At the B3LYP-D4/C-PCM level, TS2 for Si–N bond cleavage in Si(NH2)3–NH2 (silicon nitride cluster model) by HF2⁻ in water (6 further explicit waters, etchant at 1 mol/L, associative path; at this point: Si-N breaks) shows a Si-N distance (bond to the leaving group) of 2.989 Å and a magnitude of the imaginary frequency of 105 cm-1.
According to DFT-r2SCAN, tetragonal (P42/nmc) HfO2 with Lu on 6.25% of the cation sites and compensating vacancies on 1.56% of the O sites (clamped to the polar phase's (111) plane at +2% biaxial strain, in its own lowest orientation, one quasi-random Hf30Lu2O63 cell) (remark: the same calculation in r2SCAN+rVV10 missed its lab check; the tetragonal cell is distorted, and is tetragonal only on average) has a mean static permittivity (at fixed strain) of 29.0, a static permittivity normal to the film (at fixed strain, with its fourfold axis at about 55° to the film's normal) of 25.2, a lowest principal static permittivity (at fixed strain) of 19.4, a middle principal static permittivity (at fixed strain) of 30.3 and a highest principal static permittivity (at fixed strain) of 37.4.
According to HISS, an Al atom occupying a Zr lattice site (AlZr) in ordered Hf0.5Zr0.5O2 in No. 7 (overall spin moment 2 μB when the defect charge is +1, 1 μB when it is 0) (remark: the same atoms are lower as another defect; such values missed their lab check) has a vertical emission energy if radiative (electron capture at charge +1) of 3.95 eV.
At the DFT-PBEsol level, the band of the bend of OH bonded to two Al and Hf (mixed with the bend of OH bonded to two Al; the lower in wavenumber of 2 such; 2 modes per cell) at the reacting site before the step O-H* + (O)2HfCl2* → (O)3HfCl* + HCl (earlier: HfCl4 binds at O-H and loses Cl as HCl, then the grafted group loses Cl as HCl to another O-H) on hydroxylated α-Al2O3(0001) surface with 15.3 bridging OH groups per nm² (1.4 nm² surface cell) (remark: not checked against measurements) shows an infrared intensity (per cell, field normal to the surface) of 40 km/mol.
At the RPBE ΔSCF on r2SCAN+rVV10 geometries level, a C atom (in C5H4N; bonded to H and 2 C; 3.1 Å above the adsorbate-free surface's top heavy atom; one of 2 alike) of reacted pyridine (split into C5H4N (on O and Pt) and H (on Pt)) on Pt(111) with one fcc-bound O atom per four top-layer Pt atoms (2×2 periodicity) (adsorption density 0.94 nm⁻²) (remark: its lab check passed, but had no case like this; other products may be lower) shows a core-level C 1s binding energy (from the Fermi level, calibrated to one measured line) of 283.87 eV.
According to PBEsol on HSE06 geometries, a Hg atom occupying a Si lattice site (HgSi) in 4H-silicon carbide in No. 186 (4H polytype, charge +1, spin 3/2, on the hexagonal site of Si, about C3v symmetry, nucleus: Si with 4 C at 1.88 to 1.89 Å, 3.36 Å from the atom with the most spin, mean of 3 alike) has a net spin on the atom (in its Voronoi cell) of 0.000 electrons.
According to ωB97M-V with measured sublimation enthalpies and rev-vdW-DF2's formation energy of the solid, the reaction Ru(acac)2(CO)2(g) + AlH(CH3)2(g) → RuAl(s) + 2 CHCCCH(g) + 6 CO(g) + 17/2 H2(g) (acac: acetylacetonate) (remark: this method missed its lab check) has a reaction enthalpy at 298 K of 13.26 eV.
According to DFT-r2SCAN, an O atom (bonded to 3 In and 1 Ga; 2.89 Å from the defect) at interstitial H (charge +1; as a hydroxyl; nearest metals Ga at 2.6 Å, In at 2.7 Å, In at 2.8 Å, In at 2.8 Å and Ga at 3.1 Å) in amorphous InGaO_x (In/Ga = 2/1) (remark: not checked against measurements; a learned potential made the glass; without the cell's charged background, about 0.2 eV higher per unit of positive charge; with the core hole its sign may differ) has an initial-state O 1s binding-energy shift (relative to its element's mean in the defect-free film) of 0.18 eV and an initial-state O 1s binding-energy shift (relative to the same atom without the defect) of 0.03 eV.
According to r2SCAN+rVV10, a wurtzite ZnO(0001) capacitor with shorted RuAl(110) electrodes (8 cation planes thick, CsCl-type RuAl strained to fit the film, abrupt single-domain model, at the interface that the polarization points away from) (remark: not checked against measurements; the electrode is strained by up to 6.2%; an electrode reconstructed) has an areal density of contacts from the film's Zn to the electrode's Ru of 4.4 per nm², a shortest length of contacts from the film's Zn to the electrode's Ru of 3.07 Å and a mean length of contacts from the film's Zn to the electrode's Ru of 3.08 Å.
At the DD-PBE0 on HSE06 geometries level, a defect pair of a Si atom occupying a Ga lattice site and a N atom occupying a P lattice site (SiGa–NP) in gallium(III) phosphide (GaP) (charge 0, spin 1/2, about Cs symmetry, nucleus: Ga with 4 P at 2.35 to 2.42 Å, 4.08 Å from the atom with the most spin) (remark: probably depends on the cell's size) shows a net spin on the atom (in its Voronoi cell) of 0.013 electrons.
At the PBEsol on r2SCAN geometries level, one impact of a neutral 25 eV O atom on restructured a-Si3N4 with NH2 and NH (at normal incidence, lateral offsets 1.12 Å from N (4.2 Å down from the top) and 0.41 Å from Si (5.2 Å down from the top), surface at 0 K, at F_max on the projectile) (remark: not checked against measurements; one trajectory, not a mean; a learned potential made the glass) shows a potential energy (relative to the slab at rest and the projectile far away) of 10.74 eV.
According to r2SCAN molecular dynamics, the recoil ejection of SiF3 from the surface of rearranged form of amorphous SiO2 with OH, then modified (added HF: 5.5 per nm²) (kick along the outward normal to the group SiF3 as a whole, which has 2 Si-O bonds to the surface and whose Si lies 1.77 Å below the highest atom, 1.45 nm² cell at 0 K, one trajectory after a recoil of 23.74 eV) (remark: a learned potential made the glass) has a gain in potential energy (at 7.34 fs) of 2.04 eV, a gain in potential energy (at 14.55 fs) of 4.67 eV, a gain in potential energy (at 22.77 fs) of 7.02 eV, a gain in potential energy (at 32.82 fs) of 9.38 eV, a gain in potential energy (at 42.44 fs) of 10.43 eV and a gain in potential energy (at 55.77 fs) of 11.29 eV.